{"compound": "(101) surface of α-cristobalite SiO2 with 4.9 Q³ silanols/nm²", "system": "band of the torsion of OH bonded to Si (mixed with the Hf-C stretch of CH3 bonded to Hf; one mode per cell) at the reacting site after the step O-H* + Hf(MeCp)2Me(OMe) → O-Hf(MeCp)2Me* + MeOH, 1.6 nm² supercell", "method": "DFT (PBEsol)", "remark": "not checked against measurements; the product may have lower forms; rough, from few k-points", "infrared intensity (per cell, summed over both in-plane directions) [km/mol]": 51}